DFT results

crystal & symmetry & system & method & remark & result \\
\hline
adsorbed CH on NiSi(111) (mixed Ni/Si termination, 10.4 Si/nm² preadsorbed) & - & 1.16 nm² cell & optB88-vdW//rev-vdW-DF2 & the same calculation in rev-vdW-DF2 missed its lab check on clean surfaces & formation energy referenced to gas-phase CH4 and H2 0.37 eV; ΔE_ads relative to the clean surface (positive = weaker adsorption) -0.58 eV \\
amorphous Si2N2O & - & reaction Si-N + HBr → Si-Br + H-N of one molecule with one Si-N bond, at one 1.72 Å bond picked for a low transition state, with the attacked Si bonded to 1 O and 3 N, and the leaving N to 3 Si at angles of 87° and 122° to the bond, in the product & r2SCAN+rVV10 & a learned potential made the glass; the attacked bond doesn't fully break & distance of the departing nitrogen atom from the attacked silicon atom 1.84 Å; distance between the attacked Si and the Br of the molecule 2.49 Å; internuclear distance r from the transferred H to the Br of the attacking molecule 2.31 Å; distance between the leaving N and the transferred H 1.03 Å \\
neutral Ge atom interacting with a second neutral Ge atom in vacuum & - & lowest electronic state found, spin-unrestricted & scalar-relativistic r2SCAN & - & ⟨S²⟩ at 1.2 Å 0.00; ⟨S²⟩ at 1.3 Å 0.00; ⟨S²⟩ at 1.4 Å 0.00; ⟨S²⟩ at 1.5 Å 0.00; ⟨S²⟩ at 1.6 Å 0.00; ⟨S²⟩ at 1.8 Å 2.01 \\
bare (110) face of tungsten & - & reaction C5H7O2* + H2 → Hacac + H* at a full inhibitor layer of acetylacetone (enol) (bound by Hacac → C5H7O2* + ½ H2; 2.7 per nm²), 1.48 nm² cell, gas at 10 Pa & transition-state theory on optB88-vdW//r2SCAN+rVV10 & r2SCAN+rVV10 missed its lab check on layers' densities and losses; the loss may only thin the layer & log10 of the net rate per site in s⁻¹ at 150 °C, for this reaction in the absence of competing ones -17.8; log10 of the net rate per site in s⁻¹ at 250 °C, for this reaction in the absence of competing ones -11.5; log10 of the net rate per site in s⁻¹ at 350 °C, for this reaction in the absence of competing ones -8.1; log10 of the net rate per site in s⁻¹ at 450 °C, for this reaction in the absence of competing ones -5.7 \\
amorphous InGaZnO4 (cooled at 3 K/ps) & - & O atom (bonded to 3 In and 1 Zn; 2.66 Å from the defect) at an O vacancy holding one H (charge +1; as H on metal; the missing O was bonded to 2 Ga and 1 Zn; nearest metals Ga at 1.8 Å, Ga at 2.0 Å, Zn at 2.7 Å, Zn at 2.9 Å and Zn at 3.2 Å) & LAK on r2SCAN geometries & such values missed their lab check; a learned potential made the glass & oxygen-17 quadrupolar coupling C_Q -1.38 MHz \\
H adatom on Br-precovered, Si-terminated Mo3Si(110) (7.4 Br/nm²) & - & 1.35 nm² cell & optB88-vdW//rev-vdW-DF2 & the same calculation in rev-vdW-DF2 missed its lab check on clean surfaces & H2(g)-referenced formation energy -0.09 eV; ΔE_ads relative to the clean surface (positive = weaker adsorption) -0.07 eV \\
amorphous multicomponent oxide with In, Ga and Zn cations in a mole ratio of 10:1:1 & - & 10 O atoms (those within 4 Å of the defect) at interstitial H (charge -1; as H on metal; nearest metals In at 1.9 Å, In at 2.0 Å, Ga at 2.8 Å, Ga at 3.0 Å and In at 3.1 Å) & r2SCAN meta-GGA & not checked against measurements; a learned potential made the glass; usually not the lowest form at this charge; without the cell's charged background, about 0.2 eV higher per unit of positive charge & average initial-state O 1s BE shift vs. the same atoms in the defect-free cell -0.15 eV \\
O at an interstitial site in amorphous In-Ga oxide (In:Ga = 1:5 at. ratio) & - & charge -1, with O bonded to Ga at 1.91 Å, Ga at 2.01 Å, In at 2.15 Å & r2SCAN meta-GGA & a learned potential made the glass & net Bader charge of that oxygen atom -1.07 e \\
Ni3B & Pnma & - & RPBE//rev-vdW-DF2 & not checked against measurements & Gibbs energy of formation, harmonic approximation, 200 °C -0.265 eV atom⁻¹; Gibbs energy of formation, harmonic approximation, 300 °C -0.267 eV atom⁻¹; Gibbs energy of formation, harmonic approximation, 400 °C -0.269 eV atom⁻¹ \\
wurtzite AlN with Yb on 8.33% of the cation sites & - & stress-free, one quasi-random Al44Yb4N48 cell, uniform polarization reversal through the layered hexagonal structure & r2SCAN+rVV10 & this method missed its lab check; real films switch at far lower fields & intrinsic switching field from the maximum slope of the energy path, forward 28.0 MV/cm; intrinsic coercive field from max. dE/dP along the path, backward switching 28.0 MV/cm \\
tetragonal PbTiO3(001) thin film (space group P4mm) with platinum (001) top and bottom electrodes shorted together & - & 16 cation planes thick, ending in TiO2 below and PbO above, fcc Pt strained to fit the film, abrupt single-domain model, at the top electrode & RPBE on r2SCAN+rVV10 geometries & the same calculation in r2SCAN+rVV10 missed its lab check; a band edge is near the Fermi level in r2SCAN+rVV10, so carriers may spill into the film; includes any change in the interface's bonding & ferroelectric modulation of the electron barrier height (polarisation away from minus towards the electrode) 0.25 eV \\
polar o-Hf0.5Zr0.5O2 with 12.5% of the cations replaced by La and 3.12% of the O sites left vacant as compensation & - & stress-free, one quasi-random Hf14Zr14La4O62 cell & r2SCAN+rVV10 & - & ECN(La) 7.1; mean interatomic distance from La to its bonded neighbors 2.430 Å; ECN(Hf) 6.6; mean interatomic distance from Hf to its bonded neighbors 2.131 Å; ECN(Zr) 6.2; mean interatomic distance from Zr to its bonded neighbors 2.131 Å \\
Rh & Fm-3m & iridium replacing rhodium at the intrinsic stacking fault on the (111) plane & r2SCAN meta-GGA & this method missed its lab check & Δγ per 1% of sites (dilute random solution estimate) 0.7 mJ/m² \\
Ta-segregated Mo(110)/Ru(0001) coincidence interface & - & one solute atom per 1.05 nm², matched at 15:16 surface cells, rotated by 24.7°, Ru strained by 3% and 0.9% & RPBE & the same calculation in r2SCAN missed its lab check; an idealized interface, with no sites tried inside the Ru & ΔW_sep per solute atom (Rice-Wang), solute on the Mo fracture surface, negative for embrittlement 0.12 eV \\
clean α-Al2O3(0001) surface & - & C atom (bonded to 3 H and N; one of 3 alike) of intact adsorbed NMe3, coverage 0.73 per nm² & r2SCAN ΔSCF on r2SCAN+rVV10 geometries & not checked against measurements & core-level C 1s binding-energy shift (relative to C bonded to 3 H and N in gaseous NMe3) 0.15 eV; initial-state part of the C 1s shift (relative to C bonded to 3 H and N in gaseous NMe3) 1.09 eV; final-state (screening) part of the C 1s shift (relative to C bonded to 3 H and N in gaseous NMe3) -0.94 eV \\
Al4Pt4Ba3 & Cmcm & r2SCAN structure, axes b < a < c & r2SCAN+SOC + Boltzmann transport with a constant relaxation time & the same calculation in r2SCAN missed its lab check on Hall coefficients for a constant mean free path & ordinary Hall coefficient R_0 at 295 K in a weak field parallel to a (negative for electron-like carriers) -13.8 ×10⁻¹⁰ m³/C; initial slope dρ_H/dB of the ordinary Hall resistivity for B ∥ b at 295 K (negative if electron-like) -11.3 ×10⁻¹⁰ m³/C; low-field ordinary R_H (295 K, H ∥ c) 5.06 ×10⁻¹⁰ m³/C; orientationally averaged weak-field ordinary Hall coefficient at 295 K -6.70 ×10⁻¹⁰ m³/C \\